Simulation summary

compound  space group  functional  lowest q = 0 optical phonon frequency ν_opt (minus sign if imaginary) [cm^-1]
NiBi2  C2/m  PBE  55.20